DFT results

| Crystal | System | Functional | Work function [eV] |
|---|---|---|---|
| AuIn3 | thin (100)-oriented layer, about 10 Å thick, with Sn for the outermost In | DFT-LDA | 4.29 |